tetragonal Ni$_{2}$Fe$_{5}$Mn (No. 123)
functional: PET-OMat-S (machine-learned potential)
E$_{form}$: 0.08 eV/atom

YGa6As7 (R3m)
functional: HSE06 hybrid DFT
theoretical electronic band gap: 1.17 eV

orthorhombic NpAg$_{3}$O$_{4}$ (No. 69)
functional: sX-LDA
maximum spin magnetic moment on a single atom: 2.779 μB

cubic ZnFeMnMo (No. 216), fixed MoMnFeAl cell
functional: GGA-PBEsol
bulk modulus: 241 GPa